DFT results

the gas-phase protolysis Ni(acac)2 + (CH3)3CNH2 → Ni((CH3)3CNH)(acac) + Hacac (Hacac: acetylacetone (enol), acac: acetylacetonate) was studied in ωB97X-D3(BJ), where its Ni-N distance (new bond in the first product) equals 1.78 Å, its Ni-N Mayer bond order (new bond in the first product) equals 1.09, its Hirshfeld charge on the Ni in the first product equals 0.32 e, its H-O distance (new bond in the second product) equals 1.01 Å and its H-O Mayer bond order (new bond in the second product) equals 0.86.